r²SCAN + transition-state theory with r²SCAN vibrations run on tetragonal AlRe2 (I4/mmm), at stoichiometry (remark: this method missed its lab check on diffusion in compounds; a lower path may exist) finished: local Arrhenius slope −kB ∂ln D/∂(1/T) at 300 °C for net-transport, non-tracer D of whole formula units within the basal plane = 5.60 eV, lg(D⊥c/(cm²/s)) for net, non-tracer transport of complete formula units, T = 100 °C = -74.6, lg(D⊥c/(cm²/s)) for net, non-tracer transport of complete formula units, T = 300 °C = -48.2, lg(D⊥c/(cm²/s)) for net, non-tracer transport of complete formula units, T = 400 °C = -40.9, basal-plane Arrhenius prefactor of the formula-unit diffusivity for net mass transport, non-tracer = 10 cm²/s, basal-plane activation volume for net diffusive transport of whole formula units (not tracer diffusion) = 1.09 atomic volumes
r²SCAN+rVV10 run on amorphous RuO2 film on Ru(0001) bearing 3.8 OH/nm² (model of the native oxide on Ru), reaction [C2H3O2]* + Hf(NMe2)4 → NMe2* + [C2H3O2]Hf(NMe2)3* (Hf(NMe2)4 = tetrakis(dimethylamido)hafnium) at a full inhibitor layer of acetic acid (bound by AcOH + OH* → C2H3O2* + H2O; 3.8 per nm²), surface cell area 1.57 nm² (remark: not checked against measurements; one patch of a glass that a learned potential made; other bonds change too) finished: reaction energy with the products still adsorbed, referenced to the separated reactants = -1.67 eV
PBEsol on HSE06 geometries run on c-Si, substitutional Mn atom, charge -1, spin 2, about Cs symmetry, nucleus: Si with 3 Si at 2.33 Å and 1 Mn at 2.43 Å, 2.43 Å from the atom with the most spin (remark: may be spin-contaminated) finished: atomic spin population (Voronoi partitioning) = 0.055 electrons
CCSD(T)//PBE0-D3(BJ) run on gas-phase reaction SiH3CH2CHCH2 → SiH3CHCHCH2 + H (remark: not checked against measurements) finished: reaction enthalpy at 298 K = 356.8 kJ mol⁻¹
r²SCAN-D4//ωB97X-D3(BJ) run on gas-phase OH⁺ formation via e⁻ + SiH2(OH)2 → SiH2(OH) + OH⁺ + 2e⁻ (remark: not checked against measurements) finished: thermodynamic threshold energy at 0 K = 18.34 eV
transition-state theory on RPBE//r²SCAN+rVV10 run on monolayer MoS2, etch step Cl2(g) → Cl (held as an anion, near the surface but with no covalent bond to it) + Cl (on 1 S) (Cl2 breaking its Cl-Cl bond), 1.40 nm² supercell (remark: not checked against measurements; a lower path may exist) finished: log10 of the reaction rate per free site (s⁻¹) from the gas at 1 Torr and 25 °C = -26.4, log10 of the reaction rate per free site (s⁻¹) from the gas at 1 Torr and 250 °C = -13.9, log10 of the reaction rate per free site (s⁻¹) from the gas at 1 Torr and 600 °C = -7.1
ωB97M-V//ωB97X-D3(BJ) run on gaseous RhI⁺, quartet, cation of: rhodium monoiodide (remark: the doublet is spin-contaminated, so the true gap may differ much; a ground state's spin is unsure) finished: electronic energy of the S = 1/2 state relative to the S = 3/2 state = 0.13 eV
HSE06 run on ferroelectric TaLiO3 (R3c), O-site P (remark: the host's gap is unsure; not checked against measurements) finished: ε(+5/+3) − Ev = 3.14 eV, Ec − ε(+5/+3) = 2.35 eV, ε(+3/-1) − Ev = 4.04 eV, Ec − ε(+3/-1) = 1.44 eV
optB88-vdW//rev-vdW-DF2 run on HCl* formation via H* + PtCl* → HCl* + Pt* on silicon-terminated PtSi(011) (axis convention b < a < c) (remark: this method puts whole depositions too far uphill) finished: reaction energy E_rxn, non-interacting separate adsorbates = 1.57 eV
r²SCAN+rVV10 run on bare Ru(0001), bis(ethylcyclopentadienyl)ruthenium adsorbed on a full inhibitor layer of benzotriazole (bound by benzotriazole → C6H5N3*; 1.9 per nm²), 1.57 nm² cell finished: closest approach of the molecule's H to any surface Ru atom = 2.76 Å, h(Ru) of the precursor above the uppermost heavy atom of the unperturbed layer = 1.9 Å, Bader charge of the adsorbate = -0.02 e
PBE0-D3(BJ) run on gas-phase reaction NbI4 → NbI3 + I (remark: not checked against measurements) finished: reaction enthalpy at 298 K = 273.1 kJ mol⁻¹, entropy change on reaction at a temperature of 298 K and a pressure of 1 bar = 149 J/(mol K)
r²SCAN run on amorphous In-Ga-Zn oxide (In:Ga:Zn = 3:1:1), O atom (bonded to 2 In, 1 Ga and 1 Zn; 3.70 Å from the defect) at interstitial H (charge -1; as H on metal; nearest metals Zn at 1.7 Å, In at 1.9 Å, Zn at 2.3 Å, In at 2.7 Å and In at 3.3 Å) (remark: such values missed their lab check; a learned potential made the glass; usually not the lowest form at this charge; includes a lasting rearrangement of the glass) finished: nuclear quadrupole coupling constant C_Q of ¹⁷O = 2.62 MHz, quadrupole asymmetry parameter η = 0.71